Computed values

With MACE-MPA-0 (machine-learned potential), we obtain for TaNiCu2 in P4mm (remark: doubtful: it relaxed to a cell whose proportions differ from the given one's by over 8%; without LO-TO splitting) a highest zone-center phonon of 211 cm⁻¹.

Calculations on Ge7S5SeTe in R3m, no. 160 with PBEsol (remark: without LO-TO splitting) yield a highest zone-center phonon of 258 cm⁻¹.

Calculations on indium aluminum selenide (InAl3Se4) in P63mc, no. 186 (at 4.5 gigapascals) with rVV10 (remark: without LO-TO splitting) yield a highest zone-center phonon of 465 cm⁻¹.

Calculations on Sc2Co3Ga intermetallic in R-3m, no. 166 with LDA (remark: without LO-TO splitting) yield a highest zone-center phonon of 370 cm⁻¹.

Calculations on Mg2CdZnO4 in R-3m with N12 (remark: without LO-TO splitting) yield a highest zone-center phonon of 610 cm⁻¹.

Calculations on Ba2Zn2SiPb in P-6m2 with vdW-DF (remark: without LO-TO splitting) yield a highest zone-center phonon of 202 cm⁻¹.

With r²SCAN, we obtain for CsLuCdBr6 in P312 (remark: without LO-TO splitting) a highest zone-center phonon of 174 cm⁻¹.

Calculations on Ti2Ir intermetallic in I4/mmm, no. 139 with BEEF-vdW (remark: without LO-TO splitting) yield a highest zone-center phonon of 349 cm⁻¹.